Computed values

ωB97X-D3(BJ) gives gaseous AlMe2(acac)⁺ (doublet, cation of: (acetylacetonato)dimethylaluminium) a θ(O–Al–O) of 99 °.